First-principles data

Rb2FeCrS4 (Fddd)
functional: DFT (r2SCAN)
average volume per atom: 27.3 Å³/atom

orthorhombic Cr2Ni3Ga2B2 (Cmmm)
functional: DFT (PBE)
site magnetic moment (max.): 0.60 μ_B
J_s: 0.00 T
unsigned degree of spin polarisation at E_F: 0.0 %
magnetic energy difference ΔE = E_other − E_FM (lowest-energy other order): -6 meV per magnetic atom

orthorhombic K2Pd3Te4 (Fmmm)
functional: DFT (r2SCAN)
crystallographic density D_x: 5.48 g/cm^3
ΔE vs. competing phases: -4 meV atom⁻¹
E_coh per atom: 3.27 eV/atom

tetragonal AlVO4 (I-4)
functional: DFT (r2SCAN)
crystallographic density D_x: 1.93 g/cm^3
ΔE vs. competing phases: 39 meV atom⁻¹
E_coh per atom: 6.09 eV/atom

NaTl2SbTe4 (I-42m)
functional: r2SCAN+rVV10
magnetic moment per atom: 0.00 Bohr magnetons per atom

orthorhombic CsAuThTe3 (Cmcm)
functional: r2SCAN+rVV10
modulus of rigidity: 15 GPa
E-modulus: 38 GPa

hexagonal KFeSiO4 (P63)
functional: r2SCAN+U
site magnetic moment (max.): 3.81 μ_B
J_s: 0.00 T
magnetic energy difference ΔE = E_other − E_FM (lowest-energy other order): -9 meV per magnetic atom

rhombohedral Tl2CO3 (R32)
functional: DFT (r2SCAN)
average volume per atom: 21.3 Å³/atom

Li4LaGe2 (R-3m)
functional: r2SCAN+rVV10
magnetic moment per atom: 0.00 Bohr magnetons per atom

rhombohedral LiBaCl3 (R-3c)
functional: hybrid DFT (HSE06)
calculated E_g (direct): 6.23 eV

tetragonal NiCr2O4 (I41/amd)
functional: r2SCAN+U
crystallographic density D_x: 5.21 g/cm^3
ΔE vs. competing phases: 23 meV atom⁻¹
experiment: NiCr2O4 (spinel, Fd-3m): density 5.27 g/cm³

ZnPt(CN)2 (Cmcm)
functional: DFT (r2SCAN)
average volume per atom: 15.9 Å³/atom

monoclinic Al3PS3 (Cm)
functional: r2SCAN+rVV10
E_f: -1.07 eV/atom

monoclinic NaTa3BS4 (Pm), no spin
functional: DFT (r2SCAN)
average volume per atom: 18.5 Å³/atom

monoclinic Ru2O5 (C2/c)
functional: DFT (r2SCAN)
site magnetic moment (max.): 0.96 μ_B
J_s: 0.00 T
magnetic energy difference ΔE = E_other − E_FM (lowest-energy other order): -105 meV per magnetic atom

triclinic Cu4V2O9 (P-1)
functional: DFT (r2SCAN)
average volume per atom: 13.2 Å³/atom